DFT results

Crystal & Space group & Method & net spin moment [μ_B/atom] \\
\hline
MgGa2As2S4 & P-3m1, No. 164 & optB86b-vdW & 0.00 \\
LiLaTi2O6 & C2/m, No. 12 & r2SCAN meta-GGA & 0.00 \\
TlAuSe & P4/nmm, No. 129 & r2SCAN+rVV10 & 0.00 \\
half-Heusler HfIrAs & - & r2SCAN meta-GGA & 0.00 \\
dolomite CaMg(CO3)2 & R-3 & r2SCAN meta-GGA & 0.00 \\
LiNi4Sn5 & P-6m2, No. 187 & r2SCAN meta-GGA & 0.00 \\
BaMg2Tl2 & I4/mmm, No. 139 & r2SCAN meta-GGA & 0.00 \\
Au3PbBi2 & P-6m2 & r2SCAN meta-GGA & 0.00 \\